Simulation summary

| crystal | symmetry | case | functional | remark | result |
|---|---|---|---|---|---|
| the gas-phase reaction PH2(SH) → PH + H2S | - | - | transition-state theory on CCSD(T)//PBE0-D3(BJ) | not checked against measurements; the products need a change of spin | log10 of the high-pressure-limit unimolecular rate constant k∞ in s⁻¹ at 200 °C -13.5; log10 of the high-pressure-limit unimolecular rate constant k∞ in s⁻¹ at 300 °C -8.7; log10 of the high-pressure-limit unimolecular rate constant k∞ in s⁻¹ at 400 °C -5.4 |
| β-Si3N4 | #176 | Sb_{Si} defect, charge 0, spin 1/2, about Cs symmetry, nucleus: Si with 4 N at 1.70 to 1.73 Å, 3.23 Å from the atom with the most spin | HSE | this charge is never the stable one; the isotropic part lacks core polarization | ²⁹Si principal hyperfine coupling constant (smallest in magnitude) -8.87 MHz; middle principal silicon-29 HFC value by magnitude -8.93 MHz; largest-magnitude principal value of the ²⁹Si hyperfine tensor -12.2 MHz |
| ScCuSi | P-62m | r2SCAN structure | PBEsol + Boltzmann transport with a constant mean free path | the same calculation in r2SCAN missed its lab check; so anisotropic that a polycrystal's value can lie far from the mean | ordinary R_H at 295 K (H ∥ a, low-field limit, negative if electron-like) -8.83 ×10⁻¹⁰ m³/C; ordinary Hall resistivity per unit field ρ_H/B at 295 K for weak B along c (negative for electron-like conduction) 19.9 ×10⁻¹⁰ m³/C; directional mean of the ordinary Hall coefficient for ω_cτ ≪ 1 at 295 K (R_H < 0 for electrons) 0.740 ×10⁻¹⁰ m³/C |
| Si(100)-2×1 fully covered by H-Si-Si-H dimers | - | recoil ejection of Si from the surface, kick along the outward normal to the Si atom, which has 4 Si-Si bonds to the surface and lies 2.61 Å below the highest atom, 1.18 nm² cell at 0 K, one trajectory after a recoil of 12.36 eV | r2SCAN molecular dynamics | - | ΔE_pot(t = 55.06 fs) 7.95 eV; ΔE_pot(t = 67.73 fs) 9.11 eV; ΔE_pot(t = 83.13 fs) 9.96 eV; ΔE_pot(t = 105.13 fs) 10.51 eV; ΔE_pot(t = 140.33 fs) 11.13 eV |
| the gas-phase dissociative ionization e⁻ + SiF3(SH) → SiF2(SH) + F⁺ + 2 e⁻ | - | - | ωB97M-V//ωB97X-D3(BJ) | not checked against measurements | 0 K thermochemical limit for the reaction 24.30 eV |
| deprotonation of [Rh(OH)3(H2O)3] to [Rh(OH)4(H2O)2]⁻ and H⁺ in aqueous solution | - | - | ωB97M-V/C-PCM//B3LYP-D4 with no outer waters and a literature proton hydration energy | the same calculation in ωB97M-V/SMD missed its lab check | dissociation constant (pKa, 25 °C) 12.3 |
| free-standing (100) film of 5 cation layers cut from body-centred tetragonal (P42/mnm) AlN | - | indices based on a 5.3 × 5.3 × 3.1 Å unit cell, bare surfaces | r2SCAN+rVV10 | the same calculation in HSE06 missed its lab check; the k-mesh can miss a band edge | bulk-referenced ionization potential (average of the two surfaces) 6.22 eV |
| dissociative electron ionisation of an isolated O3 molecule giving neutral O2, O⁺ and 2 outgoing electrons | - | parent molecule: ozone | CCSD(T)//ωB97X-D3(BJ) | - | 0 K thermochemical limit for the reaction 14.20 eV |
| the reaction Mo(NH)* → MoN* + H* on Mo/N-terminated β-Mo2N(001) | - | - | RPBE//rev-vdW-DF2 | this method puts whole depositions too far uphill; the program warned about an electronic state | ΔE of reaction with adsorbates at infinite separation -0.07 eV |
| m-HfO2 | - | O_{i}-Si_{Hf} associate, charge -2, at a 3-fold site of O, C1 symmetry, local vibrational mode: the 2nd highest of 3 | RPBE at r2SCAN's lattice | its lab check passed, but had no case like this | harmonic vibrational frequency 881 1/cm |
| OH-terminated amorphous Ta2O5 (4.7 OH nm⁻²) | - | reaction O-H* + Ru(tmm)(CO)3 → O-Ru(CO)3(tmm·H)* (Ru(tmm)(CO)3 = tricarbonyl(trimethylenemethane)ruthenium), 1.27 nm² slab cell, gas phase at 10 Pa | transition-state theory on HSE06-D3(BJ)//r2SCAN+rVV10 | r2SCAN+rVV10 missed its lab check on sticking probabilities; a lower path may exist; one patch of a glass that a learned potential made; the slab has a lower form | Arrhenius activation energy for reaction from the adsorbed state (250 °C) 1.13 eV; log10 of the rate constant from the adsorbed state in s⁻¹ at 250 °C 2.0; lg(k_rev/s⁻¹), T = 250 °C 4.2; log10 of the forward rate per site in s⁻¹ at 250 °C, ignoring the reverse reaction -1.6 |
| isolated neutral Cd–Cd diatomic system | - | lowest-lying state found, classical elastic scattering, repulsive part of the interaction, vs. relative kinetic energy | scalar-relativistic MP2 | not checked against measurements | σ_MT(E = 100 eV) 5.45 Å² |
| S vacancy near the interface of amorphous SiO2 on monolayer MoS2 | - | 1.5 Å into the monolayer MoS2 from interface 1, total charge +1, reaction: H in the S vacancy → the vacancy + H on a nearby anion | HSE06+D3(BJ) | one path at one site in one model; may include a change elsewhere in the stack; not checked against measurements | forward energy barrier 1.70 eV; back-reaction barrier, E_b,rev 1.29 eV; reaction energy 0.41 eV |
| W2N | #141 | randomly placed Si atoms on W sites, concentration 5% on the tungsten sublattice, 3.1 per 100 sites overall | GGA-PBEsol | many defects may have changed form on relaxing | crystal density 17.1 g cm⁻³; relative volume difference from the pristine crystal with the same number of sites (uncertain by 0.5 percentage points or more) -0.1 % |
| cleavage of the Al(OH)2–F bond in gas-phase AlF(OH)2 | - | - | CCSD(T)//ωB97X-D3(BJ) | not checked against measurements | 0 K bond dissociation energy 6.80 eV |
| OH-terminated amorphous SiO2 (4.1 OH nm⁻²) | - | reaction [C4H12NSi]* + Mo(CO)6 → [C4H12NSi]Mo(CO)5* + CO at a full inhibitor layer of bis(dimethylamino)dimethylsilane (bound by SiMe2(NMe2)2 + H* → SiC4H12N* + C2H7N; 2.1 per nm²), less one molecule per cell,, 1.45 nm² slab cell, gas phase at 10 Pa | transition-state theory on rev-vdW-DF2//r2SCAN+rVV10 | not checked against measurements; an unconfirmed saddle; one patch of a glass that a learned potential made; the reference layer relaxed to a lower form; the slab has a lower form; with estimated vibrations | log10(r_net / s⁻¹) per site at 150 °C, competing reactions neglected -15.5; log10(r_net / s⁻¹) per site at 250 °C, competing reactions neglected -12.5; log10(r_net / s⁻¹) per site at 350 °C, competing reactions neglected -10.4 |